Calculated properties

Calculations on interstitial H in amorphous ZrSiO4 (mean over sites) with hybrid DFT (HSE06) (remark: this method failed its lab check; a learned potential made the glass) yield a (+/-) charge transition level above the VBM of 4.23 eV and a (+/-) charge transition level below the CBM of 1.33 eV.